Calculated properties

Within PBEsol+D3(BJ), a (110) slab of Ga4SiO8 (C2/m) (8.5 Å thick film) (remark: doubtful: it includes the strain energy of another functional's geometry) is found to have an E_surf of 1.59 J/m².

Within GGA-PBEsol, V_Pb⁰ in PbCuYbSe3 (Cmcm) (36-atom simulation cell) (remark: doubtful) is found to have an electronic density of states near the Fermi level (within about 0.4 eV) of 2.159 states/eV per atom.

Within optB86b-vdW, Ag2KCs3SbAs (Pm) is found to have a mean atomic volume of 36.7 Å3/atom.

V_Si⁰ (site 6 of 8) in Ni4PtIr3Si8 (Pm) (32-atom simulation cell) was studied in HSE, where its electronic density of states near the Fermi level (within about 0.4 eV) equals 0.221 states/eV per atom.

Within BEEF-vdW, a (001) slab of GaScMg (Pnma) (16.6 Å thick film) is found to have an electronic density of states near the Fermi level (within about 0.2 eV) of 0.739 states/eV per atom.

Ti4AlSnC2 (P-6m2) was studied in AM05, where its electronic density of states near the Fermi level (within about 0.4 eV) equals 0.426 states/eV per atom.

Within r²SCAN, Se_Te⁰ (site 1 of 5) in Sn8Pb2Se5Te5 (P1) (40-atom simulation cell) is found to have a mean outward NN displacement Δr around the defect of -0.071 Å and a maximum host-atom displacement Δr_max of 0.152 Å.

A (010) slab of Ni5Pt6P (Immm) (10.4 Å thick film) was studied in BEEF-vdW, where its magnetic moment per atom equals 0.36 μB per atom.

L10 IrTi was studied in r²SCAN, where its electronic density of states near the Fermi level (within about 0.4 eV) equals 0.858 states/eV per atom.

Within LDA, Ru2CoAl3 (P4/mmm) is found to have a computed energy gap of 0.00 eV.

Ag_Cu in Cu2LaO4 (I4_1/a) (1 out of 8) was studied in GGA-PBEsol, where its electronic density of states near the Fermi level (within about 0.4 eV) equals 0.396 states/eV per atom, its degree of spin polarisation around E_F equals 10.12 %, its net spin magnetization integrated over the cell equals 3.241 Bohr magnetons and its largest single-site spin moment (m_max) equals 0.288 Bohr magnetons.

Ti_Zr in Zr2Mg3 (R-3m) (1 out of 14) was studied in r²SCAN, where its substitution energy equals 0.14 eV.

Within GGA-PBEsol, K2RbTeH (P4/mmm) is found to have a formation energy from the elements of -0.69 eV per atom.

O_i⁰ in V2ZnO4 (P3m1) (42-atom simulation cell) was studied in GGA-PBEsol (remark: doubtful), where its electronic density of states near the Fermi level (within about 0.4 eV) equals 0.512 states/eV per atom, its degree of spin polarisation around E_F equals 69.61 %, its net spin magnetization integrated over the cell equals 17.95 Bohr magnetons and its largest single-site spin moment (m_max) equals 1.589 Bohr magnetons.

Zr_Hf in Hf3N (R-3c) (1 out of 24) was studied in HSE, where its electronic density of states near the Fermi level (within about 0.4 eV) equals 0.481 states/eV per atom.

Within MS-PBEl, Hf_Nb (site 1 of 5) in V3Nb5C3N5 (P3m1) (Hf doping level: 20%) is found to have an electronic density of states near the Fermi level (within about 0.4 eV) of 0.558 states/eV per atom.